DFT results

CeNi4In in F-43m by r2SCAN (remark: the magnetic order is undecided) => largest atomic magnetic moment 0.15 μ_B, magnetic polarization J 0.05 T, absolute spin polarisation at the Fermi level 5 %, energy of the lowest non-ferromagnetic order relative to the ferromagnetic state 1 meV per magnetic atom
tetragonal Ti3Si2 in P4/mbm by r2SCAN => modulus of rigidity (G) 112 GPa, modulus of elasticity 270 GPa